Computed values

r2SCAN meta-GGA run on La3Pd3Zn in Cmcm finished: volume = 23.8 Å³ per atom